| Formula | Space group | System | Method | Result |
|---|---|---|---|---|
| SnTa4C2As | P-6m2 | - | PBEsol | near-Fermi-level density of states (DOS, window half-width ≈ 0.4 eV) 0.392 states/eV per atom |
| ReMg7P4N12 | P1 | dopants on nearby sites | r2SCAN | energy change ΔE on forming the pair from isolated defects -1.799 eV |
| CrPS3Te | C2/m | freestanding sheet, 2-layer-thick film | r2SCAN+rVV10 | EA 5.09 eV |
| Pd3V2 | Cmcm | (001)-oriented surface, 8.7-Å-thick slab | r2SCAN | near-Fermi-level density of states (DOS, window half-width ≈ 0.2 eV) 1.093 states/eV per atom |
| Ga7BIn4P8As4 | Fmm2 | - | PET-OMat-S (machine-learned potential) | B0 67 GPa |
| WV2B6 | P6/mmm | - | MACE-MPA-0 (machine-learned potential) | lowest optical-branch frequency at the BZ center (negative for an imaginary mode) 172.8 cm⁻¹ |
| GaCuPd | I4mm | (100)-oriented surface, 6.2-Å-thick slab | PBEsol | work function Φ 4.49 eV |
| Hf2Si (dihafnium silicide) | I4/mcm | Na_Si, substitution level 1/8 | r2SCAN | substitution energy 5.52 eV |
| AlGa2As3 | Cc | neutral Al_i, 48-atom host supercell | LDA | calculated largest gap near EF 0.342 eV; calculated electronic gap between occupied and empty levels 0.000 eV |
| SnIn3 | P4/mmm | neutral V_Sn, 32-atom host supercell | r2SCAN | average nearest-neighbor outward relaxation at the defect site -0.089 Å; maximum host-atom displacement 0.209 Å |
| Ga2NiIr2Ti3Si | Amm2 | - | PBEsol | B0 197 GPa |
| ZnSrOTe | P63mc | - | r2SCAN | cell parameter a 4.184 Å; unit cell dimension c 12.37 Å |
| Pt4Rh4Ru | I4/mmm | (100)-oriented surface, 8.2-Å-thick slab | PBEsol | near-Fermi-level density of states (DOS, window half-width ≈ 0.2 eV) 1.525 states/eV per atom |
| Cd2PbSnBr4I4 | P-1 | - | r2SCAN+rVV10 | V/N 35.4 Å3/atom |
| double perovskite LaMgNaTeO6 | - | - | r2SCAN | calculated largest gap near EF 3.641 eV; calculated electronic gap between occupied and empty levels 3.641 eV |
| chalcopyrite ZnSiAs2 | I-42d | Ga substituting for Zn, 1 in 8 | MACE-MPA-0 (machine-learned potential) | substitution energy -0.01 eV |